Calculated properties

TiRhAs (space group P31m), W substituting for Ti, 1 in 9 by r²SCAN+rVV10 → density of states within about 0.4 eV of the Fermi level 0.556 states/eV per atom
TaSn3S6Se2 (space group Pm) by HSE06 hybrid DFT → density of states within about 0.4 eV of the Fermi level 0.129 states/eV per atom
Ca2MgRuO6 (space group No. 12), lithium substitutional on magnesium, 1 in 4 by r2SCAN meta-GGA → density of states within about 0.4 eV of the Fermi level 0.296 states/eV per atom, spin polarisation near the Fermi level 96.56 %, net spin moment of the cell 7 μB, largest spin moment on one atom 1.066 μB
Cr3Si-type Ti3Pt, aluminum substitutional on titanium, 1 in 24 by MS1 → density of states within about 0.4 eV of the Fermi level 1.113 states/eV per atom
Hf4NbN4 (space group No. 87), neutral niobium antisite on the hafnium site, 36-atom cell by HSE06 hybrid DFT → density of states within about 0.4 eV of the Fermi level 0.241 states/eV per atom
AuSnSb (space group No. 216) by rev-vdW-DF2 → density of states within about 0.4 eV of the Fermi level 0.394 states/eV per atom
NbMoAg2Al4 (space group Pmm2) by HSE06 hybrid DFT → density of states within about 0.4 eV of the Fermi level 0.508 states/eV per atom
MoPt2SiGe2 (space group Pmc21), neutral C interstitial, 24-atom cell by r2SCAN meta-GGA → density of states within about 0.4 eV of the Fermi level 0.266 states/eV per atom
CaIr2Si (space group No. 141) by GGA-PBEsol → density of states within about 0.4 eV of the Fermi level 0.472 states/eV per atom
BaMg6Zn4 (space group P-6m2), neutral Ba interstitial, 33-atom cell by r²SCAN+D3(BJ) → density of states within about 0.4 eV of the Fermi level 0.374 states/eV per atom
Nb12Pd3In (space group Pmmm) by rev-vdW-DF2 → density of states within about 0.4 eV of the Fermi level 1.104 states/eV per atom
NbW3S7Te (space group No. 156), nitrogen substitutional on sulfur (site 4 of 7), 1 in 21 by rVV10 → density of states within about 0.4 eV of the Fermi level 0.352 states/eV per atom
Y3Rh3In2 (space group No. 193) by HISS → density of states within about 0.4 eV of the Fermi level 0.471 states/eV per atom
Fe4Co3NiB4 (space group No. 38), neutral iron-site vacancy (site 2 of 3), 36-atom cell by BEEF-vdW → density of states within about 0.4 eV of the Fermi level 0.855 states/eV per atom, spin polarisation near the Fermi level -40.00 %, net spin moment of the cell 31.84 μB, largest spin moment on one atom 2.358 μB
Sr2Rh4Sn3Sb (space group No. 115), neutral antimony antisite on the rhodium site (site 2 of 3), 30-atom cell by HISS → density of states within about 0.4 eV of the Fermi level 0.377 states/eV per atom
TaTi5O12 (space group No. 12), nitrogen substitutional on oxygen (site 2 of 5), 1 in 24 by r2SCAN meta-GGA → density of states within about 0.4 eV of the Fermi level 0.406 states/eV per atom
HfPdSi (space group No. 11), gallium substitutional on silicon (next to 4 Hf and 5 Pd), 1 in 12 by BEEF-vdW → density of states within about 0.4 eV of the Fermi level 0.330 states/eV per atom
MnCo2Ge (space group No. 225) by vdW-DF → density of states within about 0.4 eV of the Fermi level 0.393 states/eV per atom, spin polarisation near the Fermi level 68.60 %, largest spin moment on one atom 2.951 μB; vs lab value: ordered moment 3.6 μB (L21, for Mn)
YSc2Hf3N6 (space group No. 12) by DFT-LDA → density of states within about 0.4 eV of the Fermi level 0.237 states/eV per atom
Ca3Mg8La (space group No. 160), manganese substitutional on magnesium (site 1 of 4), 1 in 32 by r2SCAN meta-GGA → density of states within about 0.4 eV of the Fermi level 0.682 states/eV per atom, spin polarisation near the Fermi level -2.46 %, net spin moment of the cell 4.1 μB, largest spin moment on one atom 4.204 μB
Y3Ag2Si4 (space group No. 12) by HSE06 hybrid DFT → density of states within about 0.4 eV of the Fermi level 0.286 states/eV per atom
ordered LaIr2Sn1.5Ge0.5 (space group No. 115) by optB88-vdW → density of states within about 0.4 eV of the Fermi level 0.571 states/eV per atom
BaPtBi3 (space group No. 1), cesium substitutional on barium, 1 in 6 by HSEsol → density of states within about 0.4 eV of the Fermi level 0.403 states/eV per atom
hcp Ag (space group P63/mmc), Ta substituting for Ag, 1 in 36 by HISS → density of states within about 0.4 eV of the Fermi level 0.287 states/eV per atom
Ta2Co (space group I4/mcm) by r2SCAN meta-GGA → density of states within about 0.4 eV of the Fermi level 0.870 states/eV per atom
Zr3TaW8 (space group No. 156) by r2SCAN meta-GGA → density of states within about 0.4 eV of the Fermi level 0.493 states/eV per atom, energy of mixing from TaW2 and ZrW2 in the P63/mmc structure -7.937 meV/atom
CoPt5 (space group No. 38), neutral platinum-site vacancy (site 1 of 5), 36-atom cell by r2SCAN meta-GGA → density of states within about 0.4 eV of the Fermi level 1.010 states/eV per atom, spin polarisation near the Fermi level -19.20 %, net spin moment of the cell 21.7 μB, largest spin moment on one atom 2.361 μB
YRhPt (space group No. 74), neutral yttrium antisite on the platinum site, 36-atom cell by rev-vdW-DF2 → density of states within about 0.4 eV of the Fermi level 0.730 states/eV per atom
Sn2Si5C (space group Pm), neutral Sn-on-Si antisite (site 4 of 5), 32-atom cell by GGA-PBEsol → density of states within about 0.4 eV of the Fermi level 0.279 states/eV per atom
LaCu3O4 (space group No. 223) by r²SCAN+rVV10 → density of states within about 0.4 eV of the Fermi level 0.401 states/eV per atom
NbMoS2Se2, sheet by GFN1-xTB (tight binding) → density of states within about 0.4 eV of the Fermi level 0.646 states/eV per atom
β-MoGe2, strontium substitutional on molybdenum, 1 in 9 by GGA-PBEsol → density of states within about 0.4 eV of the Fermi level 0.299 states/eV per atom